Computed values

compound & symmetry & functional & compression modulus [GPa] \\
\hline
orthorhombic lutetium aluminum silicide (LuAlSi) & Cmcm & r2SCAN meta-GGA & 99 \\
trigonal barium silver gallium fluoride (BaAgGaF6) & P312 & r2SCAN meta-GGA & 56 \\